When a freestanding sheet of ordered Hf0.5Ti0.5SeTe (biaxial in-plane strain ε = +2%) is calculated with r2SCAN (remark: doubtful), the mean density of states in a window of roughly ±0.2 eV centred on E_F is 0.184 states/eV per atom. We ran AM05 on monoclinic Rh2AuAg (P2/m) (at the lattice parameters of Pt2AuAg) and found that its mean density of states in a window of roughly ±0.2 eV centred on E_F is 1.489 states/eV per atom, its ⟨v_F⟩ is 2.964 10⁵ m/s and its largest local spin magnetic moment μ_spin is 0.001 Bohr magnetons. When hexagonal magnesium silicon nitride (MgSiN2) (P-6m2) (at the lattice parameters of MgGeN2) is calculated with MS2 (remark: doubtful), the mean density of states in a window of roughly ±0.2 eV centred on E_F is 0.031 states/eV per atom. We ran PBEsol on cubic Nb3Pb (Pm-3n) (at the lattice parameters of Nb3Al) (remark: doubtful: the average over energy may be far from the value at the Fermi level itself, and can even change the other way) and found that its mean density of states in a window of roughly ±0.2 eV centred on E_F is 1.277 states/eV per atom. When 1T-PtSe2 (P-3m1) (+1.2% biaxial strain in the (0001) plane) is calculated with r2SCAN+rVV10 (remark: doubtful: it relaxed to a cell whose proportions differ from the given one's by over 8%), the mean density of states in a window of roughly ±0.2 eV centred on E_F is 0.152 states/eV per atom, the strain energy is 3.030 meV per atom and the mean biaxial stress (tension positive) is 1.847 GPa. When rhombohedral aluminum antimonide (AlSb) (R-3m) (at 4 gigapascals) is calculated with PBEsol, the mean density of states in a window of roughly ±0.2 eV centred on E_F is 0.504 states/eV per atom and the ⟨v_F⟩ is 14.12 10⁵ m/s. We ran revTPSS on GeSi3C3Sn (P3m1) (-1.6% uniaxial strain along [11-20]) and found that its mean density of states in a window of roughly ±0.2 eV centred on E_F is 0.137 states/eV per atom. When ZrV2SSe5 (P3m1) (-3.6% biaxial strain in the (0001) plane) is calculated with r2SCAN, the mean density of states in a window of roughly ±0.2 eV centred on E_F is 0.377 states/eV per atom, the electron spin polarization in an energy window around E_F is 54.22 % and the largest local spin magnetic moment μ_spin is 1.265 Bohr magnetons. We ran LDA on GeSiCSn (P3m1) and found that its mean density of states in a window of roughly ±0.2 eV centred on E_F is 0.077 states/eV per atom. When cubic ScRuGe2 (Fm-3m) is calculated with revPBE, the mean density of states in a window of roughly ±0.2 eV centred on E_F is 0.592 states/eV per atom and the ⟨v_F⟩ is 4.090 10⁵ m/s. We ran PBE on Ni3Cu3Sn2 (R3m) (at 20 GPa) and found that its mean density of states in a window of roughly ±0.2 eV centred on E_F is 0.407 states/eV per atom. We ran RPBE on Co5Cu (P-62m) and found that its mean density of states in a window of roughly ±0.2 eV centred on E_F is 0.726 states/eV per atom, its electron spin polarization in an energy window around E_F is -60.84 % and its largest local spin magnetic moment μ_spin is 1.628 Bohr magnetons. When monoclinic ordered Hf0.25Ti0.75Si0.75Ge0.25 (Pm) is calculated with optB88-vdW, the mean density of states in a window of roughly ±0.2 eV centred on E_F is 0.311 states/eV per atom. When kesterite-type copper nickel tin sulfide is calculated with PBE, the mean density of states in a window of roughly ±0.2 eV centred on E_F is 0.631 states/eV per atom, the electron spin polarization in an energy window around E_F is -27.87 % and the largest local spin magnetic moment μ_spin is 0.580 Bohr magnetons. When cubic SrPb3 (Pm-3m) is calculated with LDA, the mean density of states in a window of roughly ±0.2 eV centred on E_F is 0.313 states/eV per atom. We ran PBE on trigonal MnFeNi (P3m1) and found that its mean density of states in a window of roughly ±0.2 eV centred on E_F is 1.270 states/eV per atom and its ⟨v_F⟩ is 2.799 10⁵ m/s. When rhombohedral SnRuN2 (R3m) is calculated with PBE, the mean density of states in a window of roughly ±0.2 eV centred on E_F is 0.410 states/eV per atom and the ⟨v_F⟩ is 2.599 10⁵ m/s. We ran PBE on tetragonal YVO2Se2 (P-4m2) (at 6 gigapascals) and found that its mean density of states in a window of roughly ±0.2 eV centred on E_F is 0.555 states/eV per atom. When NbMoAs4 (Cm) is calculated with PBEsol, the mean density of states in a window of roughly ±0.2 eV centred on E_F is 0.474 states/eV per atom. When rhombohedral copper gallium telluride (CuGaTe2) (R-3m) (at the lattice parameters of CuAlTe2) is calculated with PBEsol, the mean density of states in a window of roughly ±0.2 eV centred on E_F is 0.571 states/eV per atom and the ⟨v_F⟩ is 7.494 10⁵ m/s. When tetragonal NbAg (P4/nmm) is calculated with PBE, the mean density of states in a window of roughly ±0.2 eV centred on E_F is 0.802 states/eV per atom. When cubic TiV2 (Fd-3m) (ε_[111] = +1.5%, uniaxial) is calculated with rev-vdW-DF2, the mean density of states in a window of roughly ±0.2 eV centred on E_F is 2.633 states/eV per atom. When cubic CeLaRu4 (F-43m) is calculated with MS2 (remark: doubtful), the mean density of states in a window of roughly ±0.2 eV centred on E_F is 0.905 states/eV per atom. We ran GFN1-xTB (tight binding) on a freestanding sheet of NbW2S6 (biaxial in-plane strain ε = -1%) and found that its mean density of states in a window of roughly ±0.2 eV centred on E_F is 0.632 states/eV per atom, its strain energy is 2.052 meV per atom and its average in-plane stress (tensile positive) is -1.129 N/m.